DFT results

[hybrid DFT (HSE06)] monoclinic zirconium oxide (P2₁/c), Y_{Zr}–Hᵢ center, charge +1, spin 1/2, about C1 symmetry, nucleus: Zr with 7 O at 2.06 to 2.31 Å, 2.13 Å from the atom with the most spin (remark: a lower, rearranged state exists; the isotropic part is numerically unsure by about 3 MHz; the isotropic part lacks core polarization): ⁹¹Zr hyperfine interaction tensor eigenvalue closest to zero = 7.18 MHz, intermediate-magnitude principal value of the ⁹¹Zr hyperfine tensor = 7.74 MHz, largest-magnitude principal value of the ⁹¹Zr hyperfine tensor = 8.57 MHz